[LDA] Mo2NiTi3 (space group P4/mmm): DOS near EF (about ±0.4 eV) = 1.103 states/eV per atom
[r2SCAN] SnSi3CGe3 (space group Pmm2): DOS near EF (about ±0.4 eV) = 0.124 states/eV per atom
[optB88-vdW] N3Nb2Ta (space group P-3m1): DOS near EF (about ±0.4 eV) = 0.202 states/eV per atom
[PBEsol] Hf2ZrNbN4 (space group Pmm2), neutral Nb-on-Zr antisite, 32-atom cell: DOS near EF (about ±0.4 eV) = 0.328 states/eV per atom
[BEEF-vdW] Cu4Sc3Y (space group P4/mmm), neutral Y-on-Sc antisite defect (site 1 of 3), simulation box of 32 atoms: DOS near EF (about ±0.4 eV) = 0.844 states/eV per atom
[r2SCAN] CoIrMn4Si2 (space group P-4m2) (remark: doubtful): DOS near EF (about ±0.4 eV) = 0.551 states/eV per atom, spin polarization near the Fermi level = 39.63 %, maximum spin magnetic moment on a single atom = 3.249 μB
[HSE12s] C4MoTa2W (space group P3m1), neutral Ta-on-W antisite defect, simulation box of 32 atoms: DOS near EF (about ±0.4 eV) = 0.437 states/eV per atom
[PBEsol] IrPdSnZn (space group I-4m2), neutral Ir vacancy, simulation box of 32 atoms: DOS near EF (about ±0.4 eV) = 0.388 states/eV per atom
[PBEsol] Sn5Ge7 (space group P2), neutral Sn vacancy (site 4 of 4), 24-atom cell: DOS near EF (about ±0.4 eV) = 0.316 states/eV per atom
[rev-vdW-DF2] NbWS3Te (space group Pm), neutral Te-on-W antisite, 36-atom cell: DOS near EF (about ±0.4 eV) = 0.435 states/eV per atom
[HSEsol] AuGaPt6 (space group P4/mmm), neutral Pt vacancy (next to 4 Au and 8 Pt), simulation box of 32 atoms: DOS near EF (about ±0.4 eV) = 0.671 states/eV per atom
[HSE06] Ba2AgGa3 (space group Fmmm): DOS near EF (about ±0.4 eV) = 0.541 states/eV per atom